Computed values

According to GGA-PBEsol, BaCaMnO4 [I4mm, no. 107] (remark: doubtful) has a mean electron mass of 0.40 m_e.
At the LDA level, Ta2VFe3 [R-3m, no. 166] (+1.5% biaxial strain in the (0001) plane) (remark: doubtful) shows a volume of 12.7 Å³/atom.